DFT results

- Cl2CrH12IP4 in C2/m: PBEsol (remark: doubtful) m_e* 1.35 mₑ
- AlCoMnNb in F-43m: rSCAN m_e* 0.90 mₑ
- InAl3N4 in Cm: SCAN m_e* 0.26 mₑ
- O6PbSr2Ti in I4/m: PBEsol m_e* 0.40 mₑ
- C8Si7Zr in P3m1: r²SCAN m_e* 0.99 mₑ
- SnSi6C7 in R3m: r²SCAN m_e* 0.44 mₑ
- Na4O3Sn in Cc, biaxially strained by -2.4% in the (100) plane: GLLB-SC m_e* 1.46 mₑ
- Ba3In2O3S3 in Imm2: PBE+D3 m_e* 0.42 mₑ
- O4SiZr in I-4m2: PBE (remark: doubtful) m_e* 1.19 mₑ
- K6MgTe4 in P6_3mc: PBE+D3(BJ) m_e* 0.27 mₑ
- Al2HfO6Pb in Imm2: PBE m_e* 1.16 mₑ
- InN6Sc5 in P2/m, biaxially strained by +2.4% in the (001) plane: PBEsol m_e* 0.27 mₑ
- InGaS2 in P-3m1: optB88-vdW m_e* 0.13 mₑ
- CdS in P3m1: r²SCAN m_e* 0.15 mₑ; vs experiment: CdS (P63mc): electron mass = 0.2 m_e (0 K)
- alpha-N4Si3, biaxially strained by -3% in the (0001) plane: PBEsol m_e* 0.76 mₑ; vs experiment: N4Si3 (amorphous): electron mass = 0.5 m_e (film, approximate value)
- BaO6SrTi2 in I4mm: GLLB-SC m_e* 0.79 mₑ
- MoSe8W3 in Pmm2, -1.6% axial strain in the [100] direction: GFN1-xTB (tight binding) (remark: doubtful) m_e* 0.62 mₑ
- PTe3Zn in R-3: rev-vdW-DF2 m_e* 0.16 mₑ
- trigonal As2Mg3, biaxially strained by -1% in the (10-10) plane: revTPSS m_e* 0.31 mₑ
- Sc6InN7 in R-3m: optB88-vdW m_e* 0.33 mₑ
- FLi in Fm-3m, at p = 20 GPa: r²SCAN m_e* 1.07 mₑ
- AsB4PSb2 in Pm: PBE m_e* 0.31 mₑ
- Al2As6Ga3Sc in P3m1: r²SCAN m_e* 0.59 mₑ
- Mg5O6Zn in Cmmm, at p = 12 GPa: PBEsol+D3(BJ) m_e* 0.34 mₑ